Computed values

We ran TASK on hexagonal GaAl3As4 in P63mc and found that its excess of the minimum direct energy gap over E_g (DFT, TASK functional) is 0.00 eV.
We ran TASK on hexagonal BeBON in P-6m2 and found that its excess of the minimum direct energy gap over E_g (DFT, TASK functional) is 0.00 eV.
We ran TASK on orthorhombic LiIn3AlAs3Se2 in Imm2 and found that its excess of the minimum direct energy gap over E_g (DFT, TASK functional) is 0.00 eV.
We ran TASK on monoclinic Cd2Si2As3P in C2 and found that its excess of the minimum direct energy gap over E_g (DFT, TASK functional) is 0.00 eV.